Calculated properties

r2SCAN+U run on orthorhombic rubidium vanadium fluoride (Rb₂VF₆) (No. 71) finished: VB effective density of states at 300 K = 1.1e+21 per cm³, splitting between the top valence band and the next same-spin band = 2.79 eV, absolute VBM↑–VBM↓ separation = 2.78 eV